First-principles data

Q: What does r2SCAN+rVV10 give for Li4Tb3DyTe8 (space group R-3m)?
A: The hole mass (in the ab plane) is 1.1 m_e and the hole mass (along c) is 0.28 m_e.

Task: estimate the r2SCAN+U+rVV10 result for Na6CoBr8 (space group R-3m).
Answer: hole mass (in the ab plane) 3.0 m_e and hole mass (along c) 2.9 m_e